When the elementary step CH$_2$NC* + * → CH$_2$* + CN* on Si-terminated CoSi$_2$(111) is calculated with harmonic transition-state theory on RPBE//rev-vdW-DF2, the log10 of the forward rate constant in s⁻¹ (200 °C) is 3.0, the log10 of the forward rate constant in s⁻¹ (300 °C) is 4.9, the log10 of the forward rate constant in s⁻¹ (400 °C) is 6.2 and the log10 of the backward rate constant in s⁻¹ (300 °C, per site at unit coverages) is 3.0. When an In atom (bonded to 6 O; 3.38 Å from the defect) at an O vacancy holding two H (charge +2; as one H on metal and a hydroxyl; the missing O was bonded to 2 In, 1 Ga and 1 Zn; nearest metals Zn at 2.0 Å, Ga at 2.1 Å, In at 2.5 Å, In at 2.9 Å and Ga at 3.2 Å) in amorphous In-Ga-Zn oxide (In:Ga:Zn = 1:2:1) is calculated with HSE06 on r2SCAN geometries (remark: such values missed their lab check, which had only other elements; a learned potential made the glass; the sign means little, as η is near 1), the quadrupole coupling C_Q of ¹¹⁵In is -165 MHz. When the gas-phase dissociative ionization e⁻ + Sn(OAc) → Sn⁺ + OAc + 2 e⁻ is calculated with CCSD(T)//ωB97X-D3(BJ) (remark: not checked against measurements), the thermochemical threshold energy at 0 K is 11.23 eV. When an O atom (bonded to 2 Ga and 1 Zn; 3.03 Å from the defect) at an O vacancy holding one H (charge -1; as H on metal; the missing O was bonded to 3 Ga; nearest metals Ga at 1.8 Å, Ga at 1.9 Å, Ga at 2.3 Å, Zn at 3.1 Å and Zn at 3.2 Å) in a-GaZnO (Ga:Zn = 1:1) is calculated with HSE06 on r2SCAN geometries (remark: such values missed their lab check; a learned potential made the glass; metals trap two of the electrons, and in HSE06 such forms are almost never as stable as charge +1), the quadrupole coupling C_Q of ¹⁷O is 6.08 MHz. We ran rev-vdW-DF2 on an ordered monolayer of the thiol C4H10S (R-SH → RS* + H*, R = butyl, H* on a surface anion) on bare monoclinic ZrO$_2$($\bar{1}$11) substrate (areal density 4.51 nm⁻², 2-molecule supercell) (remark: this kind of calculation missed its lab check; such tilts were far too large; protons moved, so the layer isn't quite the equation's product) and found that its mean tilt of the tails from the surface normal is 34 degrees. We ran PBE0-D3(BJ) on the gas-phase reaction Ge(OtBu)4 → Ge(OH)(OtBu)3 + Me2C=CH2 (remark: not checked against measurements) and found that its activation enthalpy at 298 K (one step) is 221.2 kJ/mol and its activation entropy at 298 K and 1 bar (one step) is 24 J/(mol K). We ran ωB97M-V//ωB97X-D3(BJ) on gaseous SiHClBr (name: bromochlorosilyl radical) and found that its adiabatic ionization energy is 7.61 eV. We ran rev-vdW-DF2 on I atom transfer from adsorbed SiCl$_2$I$_2$ to the Si-terminated Mo$_3$Si(110) surface, leaving SiCl$_2$I* (remark: not checked against measurements) and found that its reaction energy (each species adsorbed separately) is -0.43 eV. We ran RPBE//rev-vdW-DF2 on the reaction CHC(CH)N* → CHCCH* + N* on Mo(111) and found that its activation barrier from the adsorbed reactant is 0.67 eV. When ZrF$_3$⁺ formation from gas-phase ZrF$_4$ (e⁻ + ZrF$_4$ → ZrF$_3$⁺ + F + 2e⁻) is calculated with PBE0-D3(BJ)//ωB97X-D3(BJ) (remark: not checked against measurements), the thermochemical threshold energy at 0 K is 14.49 eV. We ran r2SCAN+rVV10 on a VN(001)/P4mm-BaTiO$_3$(001)/VN(001) capacitor under short-circuit boundary conditions (17 cation planes thick, ending in BaO, rock-salt VN strained to fit the film, abrupt single-domain model) (remark: not checked against measurements) and found that its lower principal strain of the electrode to fit the film (positive if tensile) is -3.2 % and its higher principal strain of the electrode to fit the film (positive if tensile) is -3.2 %. When substitutional V on the Si site at the (6,2) double Shockley stacking fault on the (0001) plane in carborundum (P6$_3$mc) (4H polytype, Zhdanov notation read towards the Si face, charge state +1, referenced to its bulk cubic site on the lower-energy side of the polar fault) is calculated with HSE06 on r2SCAN geometries (VASP) (remark: not checked against measurements; uncertain by about 0.01 eV from the potential step across the fault), the site energy (0.9 Å from the fault's middle towards the anion face, in cubic stacking) is 0.070 eV, the site energy (1.6 Å from the fault's middle towards the cation face, in cubic stacking) is 0.134 eV and the site energy (3.5 Å from the fault's middle towards the anion face, in cubic stacking) is 0.022 eV. We ran ωB97M-V//PBE0-D3(BJ) on the gas-phase reaction Hf(NEt2)4 + NH3 → Hf(NH2)(NEt2)3 + HNEt2 (remark: not checked against measurements; the barrier from the reactants' complex may be much higher) and found that its activation enthalpy at 298 K (one step, from separated reactants) is 15.4 kJ/mol, its Gibbs energy of activation at 298 K and 1 bar (one step, from separated reactants) is 66 kJ/mol, its Gibbs energy of activation at 500 K and 1 bar (one step, from separated reactants) is 99 kJ/mol and its Gibbs energy of activation at 700 K and 1 bar (one step, from separated reactants) is 132 kJ/mol. When an O atom (bonded to C and Al) of intact adsorbed AlMe2(OiPr) on α-cristobalite SiO$_2$(101) surface with 2.4 OSi(CH3)3 and 2.4 OH groups per nm² (coverage 0.61 × 10¹⁴ cm⁻²) is calculated with r2SCAN ΔSCF on r2SCAN+rVV10 geometries (remark: not checked against measurements; one of several forms of this termination), the core-level O 1s binding-energy shift (relative to O bonded to C and Al in gaseous AlMe2(OiPr)) is -1.71 eV, the initial-state part of the O 1s shift (relative to O bonded to C and Al in gaseous AlMe2(OiPr)) is -0.97 eV and the final-state (screening) part of the O 1s shift (relative to O bonded to C and Al in gaseous AlMe2(OiPr)) is -0.74 eV. We ran rev-vdW-DF2//r2SCAN+rVV10 on an inhibitor layer of butylphosphonic acid (bound by BuPO3H2 → PC4H10O3* + ½ H2) on clean W(110) (in-plane cell area 1.48 nm²) (remark: r2SCAN+rVV10 missed its lab check on layers' densities and losses; its electronic state is in doubt) and found that its saturation coverage (until sites run out or further molecules gain over 2.0 eV less than the first) is 5.4 molecules per nm². We ran r2SCAN with HSE06 band edges on a Cl$_\text{i}$ center in silicon carbodiimide nitride (Aea2) (remark: a lower state may be missing; such peaks were too low in GaN) and found that its emission peak if radiative (electron capture at charge 0) is 2.66 eV.